DFT results

At the r2SCAN on r2SCAN+rVV10 geometries level, a surface Ta atom (bonded to 5 N, and to O of the adsorbate; 0.6 Å below the adsorbate-free surface's top heavy atom; one of 2 alike) beside reacted HCOOH (split into CHO2 (on Ta) and H (on N)) on bare cubic TaN(100), distorted (coverage 0.65 per nm²) (remark: the thin slab distorts; the surface is metastable, as it has a lower form; other products may be lower) shows a Bader charge of Ta (ground state) of 1.90 e and a Bader charge of Ta (with the core hole, counting its charge) of 1.40 e.